At the r2SCAN meta-GGA level, Bi segregant at the N-terminated Cu(111)/WC-type TaN(0001) coincidence interface (A = 0.66 nm² per solute, coincidence lattice of 4:3 surface meshes, azimuthal rotation 30°, TaN strained by -0.6% and -0.6%) (remark: not checked against measurements; an idealized interface, with no sites tried inside the TaN) shows a minimum segregation energy over all sites, relative to a substitutional site in bulk Cu (negative if bound) of 0.15 eV.

According to rev-vdW-DF2, the reaction CuCl* + Al* → AlCl* + Cu* on Al-terminated θ-CuAl2(001) precovered with 15.7 Al per nm² (A = 1.46 nm²) (remark: this method missed its lab check on clean surfaces' barriers; the surface itself rearranges; an adsorbed state may be short-lived; the barrier may be too low, as DFT didn't follow the whole path; only an estimate, as no saddle converged) has a reverse activation barrier from the separately adsorbed products of 0.82 eV.